Q: What does GGA-PBE give for the (110) facet of Au<sub>4</sub>Cr in I4/m (thickness t = 9.2 Å)?
A: The nearest-neighbor distance averaged over all atoms is 2.806 Å, the film thickness measured between the outermost atomic centers is 8.021 Å and the minimum interatomic distance is 2.763 Å.

Q: What does GGA-PBEsol give for the (001) facet of rocksalt ZrN in Fm-3m (thickness t = 18.2 Å)?
A: The nearest-neighbor distance averaged over all atoms is 2.237 Å, the film thickness measured between the outermost atomic centers is 16.03 Å and the minimum interatomic distance is 2.146 Å.

Task: estimate the GGA-PBEsol result for the (010) facet of ordered Ga<sub>0.75</sub>Al<sub>0.25</sub>P<sub>0.5</sub>As<sub>0.5</sub> in Cm (thickness t = 5.9 Å).
Answer: nearest-neighbor distance averaged over all atoms 2.370 Å, film thickness measured between the outermost atomic centers 4.481 Å and minimum interatomic distance 2.323 Å

Q: What does GGA-PBE give for the (100) surface of CaCu2Si2 in I4/mmm (8.1 Å film)?
A: The nearest-neighbor distance averaged over all atoms is 2.494 Å, the film thickness measured between the outermost atomic centers is 6.369 Å and the minimum interatomic distance is 2.344 Å.

Q: What does GGA-PBEsol give for the (010) facet of beta-AuSe (thickness t = 3.8 Å)?
A: The nearest-neighbor distance averaged over all atoms is 2.420 Å, the film thickness measured between the outermost atomic centers is 2.920 Å and the minimum interatomic distance is 2.406 Å.

Q: What does GGA-PBEsol give for the (11-20) facet of AlGaO<sub>3</sub> in R-3 (thickness t = 4.9 Å)?
A: The nearest-neighbor distance averaged over all atoms is 1.836 Å, the film thickness measured between the outermost atomic centers is 4.229 Å and the minimum interatomic distance is 1.755 Å.

Q: What does GGA-PBE give for the (11-20) facet of 2H-InAs (thickness t = 8.7 Å)?
A: The nearest-neighbor distance averaged over all atoms is 2.645 Å, the film thickness measured between the outermost atomic centers is 7.031 Å and the minimum interatomic distance is 2.628 Å.

Q: What does GGA-PBEsol give for the (10-10) facet of wurtzite HgTe (thickness t = 16.0 Å)?
A: The nearest-neighbor distance averaged over all atoms is 2.783 Å, the film thickness measured between the outermost atomic centers is 13.76 Å and the minimum interatomic distance is 2.710 Å.

Task: estimate the GGA-PBEsol result for the (010) surface of ZrTiSi2 in P21/m (3.7 Å film).
Answer: nearest-neighbor distance averaged over all atoms 2.521 Å, film thickness measured between the outermost atomic centers 2.086 Å and minimum interatomic distance 2.382 Å

Task: estimate the PBE+D3(BJ) result for an ultrathin sheet of ordered GaTe<sub>0.5</sub>Se<sub>0.5</sub> in P3m1 (2-layer-thick film).
Answer: nearest-neighbor distance averaged over all atoms 2.514 Å, geometric thickness (center to center of the outermost atoms) 12.98 Å and average layer spacing d<sub>avg</sub> 8.082 Å

Q: What does r2SCAN meta-GGA give for the (010) facet of Al<sub>2</sub>GaP<sub>2</sub>As in Imm2 (thickness t = 9.8 Å)?
A: The nearest-neighbor distance averaged over all atoms is 2.361 Å, the film thickness measured between the outermost atomic centers is 8.406 Å and the minimum interatomic distance is 2.319 Å.

Q: What does GGA-PBE give for the (100) surface of Nb3Ga2 in P4/mbm (6.9 Å film)?
A: The nearest-neighbor distance averaged over all atoms is 2.640 Å, the film thickness measured between the outermost atomic centers is 5.757 Å and the minimum interatomic distance is 2.613 Å.

Q: What does GGA-PBEsol give for the (110) facet of InAgLi<sub>2</sub> in F-43m (thickness t = 6.9 Å)?
A: The nearest-neighbor distance averaged over all atoms is 2.708 Å, the film thickness measured between the outermost atomic centers is 4.987 Å and the minimum interatomic distance is 2.636 Å.

Task: estimate the GGA-PBEsol result for the (110) surface of LiAlF4 in P-43m (5.9 Å film).
Answer: nearest-neighbor distance averaged over all atoms 1.711 Å, film thickness measured between the outermost atomic centers 5.867 Å and minimum interatomic distance 1.657 Å

Q: What does GGA-PBE give for the (100) facet of Al<sub>4</sub>Ba in I4/mmm (thickness t = 4.6 Å)?
A: The nearest-neighbor distance averaged over all atoms is 2.848 Å, the film thickness measured between the outermost atomic centers is 2.861 Å and the minimum interatomic distance is 2.638 Å.

Q: What does r2SCAN meta-GGA give for the (11-20) facet of ordered In<sub>0.6</sub>Ga<sub>0.4</sub>As<sub>0.6</sub>Sb<sub>0.4</sub> in R3m (thickness t = 4.3 Å)?
A: The nearest-neighbor distance averaged over all atoms is 2.545 Å, the film thickness measured between the outermost atomic centers is 3.250 Å and the minimum interatomic distance is 2.397 Å.

Task: estimate the GGA-PBEsol result for a (100) film of HfO2 (about 8 Å thick, with Se for the outermost O).
Answer: nearest-neighbor distance averaged over all atoms 2.139 Å, geometric thickness (center to center of the outermost atoms) 8.571 Å and distance from a substituted site to the nearest host atom in the film 2.522 Å

Q: What does DFT-LDA give for the (110) facet of AlN in F-43m (thickness t = 13.8 Å)?
A: The nearest-neighbor distance averaged over all atoms is 1.847 Å, the film thickness measured between the outermost atomic centers is 12.24 Å and the minimum interatomic distance is 1.772 Å.

Q: What does GGA-PBEsol give for the (11-20) surface of δ-WN in P-6m2 (5.7 Å film)?
A: The nearest-neighbor distance averaged over all atoms is 2.092 Å, the film thickness measured between the outermost atomic centers is 4.107 Å and the minimum interatomic distance is 2.072 Å.

Q: What does GGA-PBEsol give for the (11-20) facet of LuYO<sub>3</sub> in P3m1 (thickness t = 5.4 Å)?
A: The nearest-neighbor distance averaged over all atoms is 2.104 Å, the film thickness measured between the outermost atomic centers is 4.130 Å and the minimum interatomic distance is 2.013 Å.

Q: What does GGA-PBE give for the (100) surface of CeAgCuGe2 in I-4m2 (4.2 Å film)?
A: The nearest-neighbor distance averaged over all atoms is 2.597 Å, the film thickness measured between the outermost atomic centers is 3.364 Å and the minimum interatomic distance is 2.429 Å.

Q: What does GGA-PBE give for the (001) facet of cubic CoGe (thickness t = 4.6 Å)?
A: The nearest-neighbor distance averaged over all atoms is 2.352 Å, the film thickness measured between the outermost atomic centers is 3.060 Å and the minimum interatomic distance is 2.322 Å.

Task: estimate the GGA-PBE result for a (001)-oriented film of ZrGeO<sub>4</sub> (thickness ≈ 11 Å, Se substituted for the outermost O).
Answer: nearest-neighbor distance averaged over all atoms 1.960 Å, geometric thickness (center to center of the outermost atoms) 11.57 Å and distance from a substituted site to the nearest host atom in the film 2.340 Å

Q: What does GGA-PBEsol give for the (100) facet of TiNbO<sub>4</sub> in I-4m2 (thickness t = 3.9 Å)?
A: The nearest-neighbor distance averaged over all atoms is 1.866 Å, the film thickness measured between the outermost atomic centers is 2.312 Å and the minimum interatomic distance is 1.780 Å.